Calculated properties

At the RPBE//r²SCAN+rVV10 level, the reaction SiCl3CH3(g) → SiCl2CH3* + Cl* (dissociative adsorption; SiCl2CH3 goes to the C atom and Cl to the Si atom) at an atom of a step's edge and a top atom bonded to it (bare Si and bare C) on otherwise H-covered 4H-SiC(000-1) with bilayer steps (2.62 nm² cell) (remark: not checked against measurements) shows a binding energy before reaction (negative if bound) of 0.15 eV and a ΔE_rxn from the separated reactants to the product of -1.79 eV.
According to HSE06//r²SCAN+rVV10, the removal of one surface atom as ZrBr4(g) on Br-substituted m-ZrO2(-111), initially bare, with 3.0 O per nm² removed and 2 Br added for each (1.33 nm² slab cell) (remark: not checked against measurements; an upper bound) has a lowest-energy removal cost among the sites examined, any ligands taken off the surface of 4.09 eV.
At the ωB97M-V//r²SCAN+rVV10 level, Mo(CO)6 adsorbed on a full inhibitor layer of isopropanol (bound by iPrOH + OH* → C3H7O* + H2O; 3.6 per nm²), less one molecule per cell, on amorphous Al2O3 with 7.2 OH per nm² (1.11 nm² cell) (remark: not checked against measurements; one patch of a glass that a learned potential made; the slab has a lower form) shows a molecular adsorption energy (negative if bound) of -0.77 eV.
According to DFT (r2SCAN), an In atom (bonded to 5 O; 2.42 Å from the defect) at interstitial H (charge +1; as a hydroxyl; nearest metals In at 2.4 Å, In at 2.6 Å, Zn at 2.8 Å, Zn at 2.8 Å and Ga at 2.8 Å) in amorphous InGaZnO4 (cooled at 270 K/ps) (remark: not checked against measurements; a learned potential made the glass; without the cell's charged background, about 0.2 eV higher per unit of positive charge; with the core hole its sign may differ) has an In 1s BE shift (initial state only) vs. mean In BE of the defect-free film of 0.20 eV and a change in the atom's initial-state In 1s binding energy on introducing the defect of 0.49 eV.
According to DFT-PBEsol, a 4-atom Cu cluster on Ru(0001), with a full layer of H in fcc hollows (unreacted with the surface) (remark: the same calculation in r2SCAN+rVV10 missed its lab check; rests on an intact structure that is metastable against reacting with the surface) has an energy of the heaped or upright form less the flat-lying form of -0.03 eV.
According to RPBE//rev-vdW-DF2, the reaction ZrI3* → ZrI2* + I* on Si-terminated ZrSi2(021) (axes c < a < b) has a barrier height from the adsorbed reactant to the transition state of 0.46 eV.
According to rev-vdW-DF2, breakdown of Ir(C2H5)F5 already adsorbed on Al/Ir-terminated IrAl(110) into IrF5* and C2H5* (remark: this method puts whole depositions too far uphill) has a reaction energy with each species adsorbed separately of -1.16 eV.
At the DFT (r2SCAN) level, a Zn atom (bonded to 4 O; 3.13 Å from the defect) at interstitial H (charge +1; as a hydroxyl; nearest metals Zn at 2.4 Å, Zn at 2.5 Å, In at 2.6 Å, In at 2.7 Å and In at 2.9 Å) in amorphous In-Zn oxide (In:Zn = 2:1) (remark: such values missed their lab check; a learned potential made the glass) shows a C_Q(⁶⁷Zn) of 17.1 MHz and an electric-field-gradient (EFG) asymmetry η of 0.74.
According to harmonic transition-state theory on RPBE//rev-vdW-DF2, Al(CH3CH(CH2)CH3)2I* → Al(CH3CH(CH2)CH3)I* + CH3CH(CH2)CH3* on the Al-terminated γ-TiAl(110) surface has a log10 of the forward rate constant in s⁻¹ at 200 °C of 12.4, a log10 of the forward rate constant in s⁻¹ at 300 °C of 12.4, a log10 of the forward rate constant in s⁻¹ at 400 °C of 12.5, a log10 of the backward rate constant in site⁻¹ s⁻¹ at 300 °C and unit coverages of 7.4 and a reactive sticking coefficient at 300 °C (log10) of -6.4.
At the B3LYP-D4/C-PCM level, the first intermediate in the aqueous cleavage of the Si-N bond of SiF3-NH2 (a cluster model of silicon nitride) by water (3 further explicit waters, in pure water, associative path; at this point: adduct) shows a r(Si–N_leaving) of 1.713 Å, a Si-O bond length (entering group) of 1.871 Å and a bond angle between the newly attached and departing groups of 91 deg.
According to r²SCAN+rVV10, ruthenium atom replacing tungsten next to a missing sulfur atom in a free-standing 2H-WS2 monolayer (remark: such values missed their lab check) has a transition level ε(+/0) measured from the VBM of 0.20 eV, a transition level ε(+/0) measured down from the CBM of 1.77 eV, a Fermi-level position of the +1/0 charge-state transition, with the vacuum level as zero of -5.75 eV, a transition level ε(0/−) measured from the VBM of 1.77 eV, a transition level ε(0/−) measured down from the CBM of 0.21 eV and a Fermi-level position of the 0/-1 charge-state transition, with the vacuum level as zero of -4.19 eV.
According to binary-encounter-Bethe (BEB) theory on Hartree-Fock orbitals with an ωB97M-V threshold, gaseous HNCO (name: isocyanic acid) (remark: not checked against measurements) has a total ionization cross section at an incident electron energy of 12 eV of 0.0210 Å², a total ionization cross section at an incident electron energy of 15 eV of 0.322 Å², a total ionization cross section at an incident electron energy of 20 eV of 0.987 Å², a total ionization cross section at an incident electron energy of 30 eV of 2.42 Å², a total ionization cross section at an incident electron energy of 50 eV of 3.88 Å² and a total ionization cross section at an incident electron energy of 70 eV of 4.40 Å².
According to RPBE on rescaled PBEsol geometries, the solute element Mo at the (111)-oriented free surface of copper (Cu) (Fm-3m, #225) (Mo dopant occupying a step-edge Cu lattice site, one dopant per 7.6 Å step length, non-reconstructed (332) vicinal slab, 11.7 Å terraces, close-packed B-step with a triangular microfacet) (remark: relaxed with another moment than this method's) has an atomic magnetic moment of molybdenum of 2.6 μ_B.
According to rev-vdW-DF2, Hf-substitutional Si in freestanding ML 1T-HfS2 (remark: such values missed their lab check) has a transition level ε(0/−) measured from the VBM of 1.15 eV, a transition level ε(0/−) measured down from the CBM of 0.07 eV, a Fermi-level position of the 0/-1 charge-state transition, with the vacuum level as zero of -5.37 eV, a transition level ε(−/2−) measured from the VBM of 1.57 eV, a transition level ε(−/2−) measured down from the CBM of -0.35 eV and a Fermi-level position of the -1/-2 charge-state transition, with the vacuum level as zero of -4.95 eV.
According to ωB97X-D3(BJ), the reaction of ZrCl4 with SiHCl3 to form Zr(SiCl3)Cl3 and HCl in the gas phase has a Zr–Si internuclear separation for the new bond in the first-listed product of 2.64 Å, a MBO(Zr–Si) for the new bond in the first product of 0.79, a first product's Hirshfeld charge on zirconium of 0.50 e, a new H–Cl bond length in the second product of 1.28 Å and a second-product Mayer bond order for the newly created H–Cl bond of 0.99.
According to LDA on r²SCAN geometries, the Holt-type inversion domain boundary on (10-10) in aluminum nitride (AlN) (P6_3mc, #186) (after a lateral shift from the ideal structure) (remark: not checked against measurements) has a planar fault energy of 5927 mJ/m².
According to ωB97X-D3(BJ), the activated complex of the gas-phase reaction in which SiH4 silylates Zn(CH3)2 to yield Zn(SiH3)(CH3) and CH4 (singlet-state reaction) has a magnitude of the imaginary wavenumber of 1461 cm^-1, a r(Zn–H) for the extra bond linking the two reactants of 1.61 Å, a Mayer bond order of the additional Zn–H bond between the two reactants of 0.30 and a Σq_Hirshfeld (atoms of reactant 1) of 0.09 e.
According to harmonic free energies on optB88-vdW//rev-vdW-DF2, a layer of adsorbed O atoms on Si/Ti-terminated C54 TiSi2(131) (lattice parameters a < b < c) (slab cell with a surface area of 1.11 nm²) (remark: not checked against measurements; rough, and ignores reactions; a lower bound, as no denser layer was counted) has a θeq(200 °C, 10 Pa O2) of 16.3 per nm², a θeq(300 °C, 10 Pa O2) of 16.3 per nm² and a θeq(400 °C, 10 Pa O2) of 16.3 per nm².
According to RPBE//rev-vdW-DF2, the reaction SiHOC(CH3)(CHC(CH3)(O))* → SiOC(CH3)(CHC(CH3)(O))* + H* on Si-terminated IrSi(011) (axes b < a < c) has a barrier height from the adsorbed reactant to the transition state of 0.68 eV.
According to hybrid DFT (HSE06), MoPt2 (Immm) (remark: not checked against measurements; the lattice has imaginary phonons at 295 K in one or more functionals) has a ρ₀λ product along a (constant mean free path approximation) of 5.15 ×10⁻¹⁶ Ω m², a product of bulk resistivity and electron mean free path for current along b, with constant mean free path of 10.7 ×10⁻¹⁶ Ω m², a (ρ₀λ)_c, constant mean free path of 16.5 ×10⁻¹⁶ Ω m² and an orientation-averaged ρ₀λ figure of merit in the constant-mean-free-path approximation of 8.62 ×10⁻¹⁶ Ω m².
At the ωB97X-D3(BJ) level, gaseous SeOBr (name: bromooxoselenium) shows a harmonic frequency ω_1 (of 3 modes, lowest first) of 220 cm^-1, a harmonic frequency ω_2 (of 3 modes, lowest first) of 315 cm^-1 and a harmonic frequency ω_3 (of 3 modes, lowest first) of 974 cm^-1.
According to ωB97M(2)//PBE0-D3(BJ), the gas-phase reaction GaH2(NCO) → GaH2 + NCO (remark: not checked against measurements) has a bond dissociation enthalpy (BDE) at 298 K of 450.1 kJ mol⁻¹.
At the DD-PBE0 level, Cl on O's site in amorphous In-Ga-Zn oxide (In:Ga:Zn = 1:2:1) (at an O site originally bonded to Ga at 1.95 Å, Ga at 1.98 Å, Zn at 2.03 Å, In at 2.16 Å, Fermi level at the conduction band minimum, against ½Cl2 and ½O2) (remark: a learned potential made the glass; not checked against measurements; one site in one model) shows an E_form, charge state +1 of 2.04 eV and an E_form, charge state -1 of 2.25 eV.
According to PBE0-D3(BJ)/SMD//B3LYP-D4 with no outer waters, the aqueous conversion of [Si(C4H4O5)(OH)2(H2O)] (trigonal bipyramidal, singlet, ligand bound by 1 alcohol O and 1 carboxyl O, protonated at carboxyl O) to [Si(C4H5O5)(OH)3] (tetrahedral, singlet, ligand bound by 1 alcohol O, protonated at carboxyl O ×2) (balanced by liquid water; ligand, in any protonation state: L-malate) (remark: not checked against measurements) has a standard Gibbs free energy change at 25 °C of -11.3 kJ mol⁻¹.